Calculated properties

## amorphous Ga2O3, O atom (bonded to 3 Ga; 2.72 Å from the defect) at an O vacancy holding two H (charge +2; as one H on metal and a hydroxyl; the missing O was bonded to 3 Ga; nearest metals Ga at 1.8 Å, Ga at 1.9 Å, Ga at 2.3 Å, Ga at 3.0 Å and Ga at 3.7 Å)
r2SCAN meta-GGA results
remark: not checked against measurements; a learned potential made the glass; without the cell's charged background, about 0.2 eV higher per unit of positive charge; with the core hole its sign may differ
initial-state ΔBE(O 1s) vs. the O mean in the defect-free film: 0.45 eV
ΔE<sub>B</sub>(O 1s, initial state) with respect to the same site in the defect-free cell: 0.09 eV

## wurtzite aluminum nitride, point defect Ca<sub>Al</sub>, charge -1
HSE06 (partly with r2SCAN force constants) + T-matrix results
remark: not checked against measurements; the defect's scattering is probably a little low; a charged defect's resonance can depend on the cell's size
lowest phonon resonance frequency (sharp or broad resonance) in the scattering phase shifts: 4.7 THz

## rhombohedral perovskite lanthanum aluminate, point defect Mn<sub>Al</sub>, in its lowest form at each charge
HSE06 hybrid DFT results
remark: rough, as the host's stress is far from linear; not checked against measurements
pressure coefficient of the energy separation from the VBM up to the (0/-1) level: 47 meV/GPa
linear pressure coefficient of E<sub>CBM</sub> − ε(0/-1): -56 meV/GPa

## amorphous oxide of In and Ga in the atomic ratio 1:1, O atom (bonded to 2 In and 1 Ga; 3.90 Å from the defect) at an O vacancy (charge +2; the missing O was bonded to 1 In and 2 Ga; nearest metals Ga at 2.1 Å, In at 2.3 Å, Ga at 2.4 Å, Ga at 3.0 Å and In at 3.5 Å)
HSE06 on r2SCAN geometries results
remark: such values missed their lab check; a learned potential made the glass
¹⁷O NMR quadrupolar coupling parameter C_Q: 5.43 MHz

## HF<sub>2</sub>⁻-induced Si–N bond scission at the SiF<sub>2</sub>-NH unit of the silicon nitride model ring SiF<sub>2</sub>NH(SiH<sub>2</sub>NH)<sub>3</sub> in water, 3 further explicit waters, etchant at 1 mol/L, an alternative to the lowest path found, associative path
ωB97M-V/C-PCM//B3LYP-D4 results
remark: this method missed its lab check; ωB97M-V's Si-N barriers are far below those from measured etch rates
free energy of activation ΔG<sub>act</sub> (25 °C, max. rise from reactants or any prior minimum): 38.9 kJ/mol

## protonolysis reaction W(NH<sub>2</sub>)<sub>2</sub>F<sub>4</sub>(g) + NH<sub>3</sub>(g) → W(NH<sub>2</sub>)<sub>3</sub>F<sub>3</sub>(g) + HF(g)
transition-state theory with Eckart tunneling on ωB97M-V//ωB97X-D3(BJ) results
remark: this method missed its lab check on rates
log₁₀ of the rate coefficient in cm³ molecule⁻¹ s⁻¹ at 100 °C in the high-pressure limit: -25.0
log₁₀ of the rate coefficient in cm³ molecule⁻¹ s⁻¹ at 200 °C in the high-pressure limit: -22.7
log₁₀ of the rate coefficient in cm³ molecule⁻¹ s⁻¹ at 300 °C in the high-pressure limit: -21.3
log₁₀ of the rate coefficient in cm³ molecule⁻¹ s⁻¹ at 400 °C in the high-pressure limit: -20.2

## amorphous oxide of Ga and Zn in the atomic ratio 1:1, O atom (bonded to 1 Ga and 3 Zn; 3.86 Å from the defect) at an O vacancy holding two H (charge +2; as one H on metal and a hydroxyl; the missing O was bonded to 2 Ga and 1 Zn; nearest metals Ga at 1.8 Å, Zn at 2.2 Å, Ga at 2.9 Å, Zn at 3.1 Å and Ga at 3.2 Å)
r2SCAN meta-GGA results
remark: such values missed their lab check; a learned potential made the glass
¹⁷O NMR quadrupolar coupling parameter C_Q: -2.59 MHz
quadrupole asymmetry parameter η: 0.15

## hexagonal gallium nitride, Sc<sub>Ga</sub>-Vac<sub>N</sub> complex, charge +1, atom: Ga with 3 N at 1.92 to 1.95 Å, 2.0 Å from the defect
PBEsol ΔSCF on r2SCAN geometries results
remark: such values missed their lab check, which had only other elements
binding-energy shift of the Ga 2p photoemission peak from its position in the defect-free material: 0.57 eV

## clean W(110), reaction Ta(NMe2)5 → Ta(NMe2)4* + NMe2* (dissociative adsorption), 1.13 nm² cell
r2SCAN+rVV10 results
remark: not checked against measurements; other bonds change too
reaction energy ΔE, separated reactants → product: -3.58 eV

## fluorinated m-HfO<sub>2</sub>(-111), F areal density 18.3 × 10¹⁴ cm⁻², ligand transfer F* + CCl4 → Cl* + CFCl3, which hands Cl to a top Hf atom (originally bonded to 5 F and 3 O), 1.31 nm² cell
rev-vdW-DF2//r2SCAN+rVV10 results
remark: not checked against measurements; other bonds change too; the product has a lower form; the starting site has a lower form; the surface is metastable, as it has a lower form
ΔE<sub>rxn</sub> (separated reactants → separated products): 1.09 eV
E<sub>des</sub> of the gaseous product: 0.43 eV

## ordered Hf<sub>0.5</sub>Zr<sub>0.5</sub>O<sub>2</sub> (Pc, #7), F<sub>O</sub>-W<sub>Hf</sub> complex, polar orthorhombic phase, Hf and Zr in alternate (001) planes, charge -1, spin 1, on the O site with 2 Hf and 1 Zr at a mean 2.11 Å, about C1 symmetry, nucleus: W with 5 O at 2.05 to 2.25 Å, 1 F at 2.32 Å and 1 Zr at 2.81 Å, part of the defect and with the most spin
PBEsol on HSE06 geometries results
remark: transition-metal guests' couplings missed their lab check; much of the isotropic part may be the PAW potential's error; the PAW potential made test molecules' isotropic parts too large; the orbital term is left out, and may be large; the isotropic part lacks core polarization
A<sub>iso</sub>(¹⁸³W): -81.4 MHz

## hydroxylated α-Al<sub>2</sub>O<sub>3</sub>(0001) slab carrying 15.3 bridging OH groups per square nanometre, reaction O-GaMe2* + H2O → O-GaMe(OH)* + CH4 (co-reactant's ligand exchange; following O-H* + GaMe3 → O-GaMe2* + CH4; the grafted Ga is bonded to one O and one OH of the surface), 1.37 nm² cell
rev-vdW-DF2//r2SCAN+rVV10 results
remark: not checked against measurements; includes a rearrangement of the surface
energy of adsorption of the unreacted species (exothermic taken as negative): -0.68 eV

## the aqueous conversion of [Sn(NH2OH)2(H2O)2]²⁺ (seesaw, singlet, ligand bound by 2 O on N, protonated at amine N ×2) to [Sn(NH2OH)2(H2O)3]²⁺ (square pyramidal, singlet, ligand bound by 2 O on N, protonated at amine N ×2), balanced by liquid water; ligand, in any protonation state: hydroxylamine
ωB97M-V/SMD//B3LYP-D4 with 12 explicit outer waters and a learned potential's vibrations results
remark: not checked against measurements; unsure by about 10 kJ/mol
standard-state Gibbs free energy change (25 °C): 0.0 kJ/mol

## gas-phase reaction Mo(CO)5 + C6H5OH → MoH(OC6H5)(CO)5, second reactant: a molecular model of a phenolic hydroxyl; surface modeled: an oxidised carbon mask, or a resist
r2SCAN-D4//ωB97X-D3(BJ) results
remark: not checked against measurements; the path may end in a higher isomer of the product
heat of reaction ΔH at 298 K: 4.1 kJ/mol

## complexation equilibrium [Hg(C<sub>2</sub>H<sub>5</sub>NO<sub>2</sub>)(OH)(H<sub>2</sub>O)]⁺ + C<sub>2</sub>H<sub>4</sub>NO<sub>2</sub>⁻ ⇄ [Hg(C<sub>2</sub>H<sub>4</sub>NO<sub>2</sub>)<sub>2</sub>] + 2 H<sub>2</sub>O in water, ligand, in any protonation state: glycinate
ωB97M-V/SMD//B3LYP-D4 with 12 explicit outer waters results
remark: this method missed its lab check; the method's mean absolute error on like measurements is 2.5 log units
log₁₀ K<sub>bind</sub> (25 °C): 9.5
ΔG°_rxn(25 °C): -54.3 kJ/mol

## Si–O bond scission by water in the low-k SiOCH cluster model Si(CH<sub>3</sub>)<sub>3</sub>–OH under aqueous conditions, 3 further explicit waters, in pure water, direct path with no adduct
r2SCAN-D4/SMD//B3LYP-D4 results
remark: this method missed its lab check
free energy of activation ΔG<sub>act</sub> (25 °C, max. rise from reactants or any prior minimum): 144.3 kJ/mol
log₁₀(k<sub>TST</sub>/s⁻¹) per bond (pure H₂O, 25 °C): -12.5